Calculations on Ag₂InSeS₂ (#9) with DFT-HSE06 yield a computed Eg of 0.00 eV.
Calculations on C₈H₈Br₄ (#14) (+1.5% biaxial strain parallel to (001)) with rVV10 yield a computed Eg of 2.94 eV.
Calculations on Cr₃Te₄ (#148) (fixed Cr₃Se₄ cell) with DFT-r2SCAN yield a computed Eg of 0.00 eV.
With BLYP+D3, we obtain for Hg₃SSe₂ (#156) (uniaxial [0001] strain of +1%) a computed Eg of 0.00 eV.